We ran PBEsol on Co3 Cu1 (space group No. 123) and found that its frequency of the lowest Γ-point optical mode (negative values denote imaginary frequencies) is 149.7 cm⁻¹. When the (0001) Nb2 W5 surface (space group No. 166) (6.4 Å film) is calculated with PBEsol, the work function Φ is 4.29 eV. We ran r2SCAN on Al2 Fe1 Mn4 V1 (space group No. 123) (remark: doubtful) and found that its V/N is 13.2 Å3/atom. When the (010) Co2 Mn1 surface (space group No. 63) (19.0 Å film) is calculated with PBEsol, the density of states within about 0.2 eV of the Fermi energy is 1.266 states/eV per atom, the electron spin polarization in an energy window around E_F is -10.81 % and the maximum site-projected spin moment is 1.209 Bohr magnetons. When Cd7 Hg1 S7 Se1 (space group No. 8) is calculated with r2SCAN+D3(BJ), the computed maximum gap around the Fermi energy is 1.290 eV and the computed energy separation between the highest filled and lowest empty states is 1.290 eV. We ran PET-MAD-S 1.6 (machine-learned potential) on Br6 Cs1 Ge1 Sb1 (space group No. 149) and found that its frequency of the lowest Γ-point optical mode (negative values denote imaginary frequencies) is -43.72 cm⁻¹. When a neutral missing Pd atom (8-fold site) in In1 Pd7 Sb2 (space group No. 139) (30-atom cell) is calculated with r2SCAN, the density of states within about 0.4 eV of the Fermi energy is 0.356 states/eV per atom. We ran HSE06 on the (100) Cs1 Na1 Te1 surface (space group No. 129) (5.2 Å film) and found that its surface energy is 0.21 J/m^2. When C2 Cd1 Co1 O6 (space group No. 148) is calculated with HSE06, the lattice parameter a is 4.798 Å and the lattice constant c is 15.74 Å. We ran HSE06 on a neutral Cu-on-Sn antisite defect (site 1 of 2) in Ag2 Cu3 Ni1 Sn2 (space group No. 25) (32-atom cell) and found that its density of states within about 0.4 eV of the Fermi energy is 0.284 states/eV per atom. When Ba2 Cu4 Ge3 Sn1 (space group No. 21) is calculated with r2SCAN+SOC, the density of states within about 0.4 eV of the Fermi energy is 0.478 states/eV per atom. When F6 K2 Na1 Rh1 (space group No. 225) is calculated with HISS, the computed minimum direct energy gap is 5.917 eV. When Ag2 Cu3 (space group No. 129) is calculated with PBEsol, the density of states within about 0.2 eV of the Fermi energy is 0.313 states/eV per atom. We ran LDA (VWN) on PuBr3 (plutonium(III) bromide) (space group No. 63) (remark: doubtful) and found that its density of states within about 0.2 eV of the Fermi energy is 2.833 states/eV per atom and its electron spin polarization in an energy window around E_F is 100 %. We ran PBEsol on HfTi3V2Si4Ge2 (space group Pmm2) and found that its V/N is 14.5 Å3/atom. We ran HSEsol on Co2 Fe3 Mn1 (space group No. 65) and found that its density of states within about 0.2 eV of the Fermi energy is 0.219 states/eV per atom, its electron spin polarization in an energy window around E_F is -11.88 % and its maximum site-projected spin moment is 3.656 Bohr magnetons.